DFT results

[r2SCAN+rVV10] antipolar orthorhombic (Pbca) ZrO2 with S on 3.12% of the anion sites, Zr₃₂O₆₂S₂ supercell, cell shape and volume relaxed to zero stress: effective coordination number of zirconium = 6.7, mean bond distance of Zr to its bonded neighbours = 2.157 angstrom, effective coordination number of oxygen = 3.4, mean bond distance of O to its bonded neighbours = 2.152 angstrom, effective coordination number of sulfur = 3.7, mean bond distance of S to its bonded neighbours = 2.513 angstrom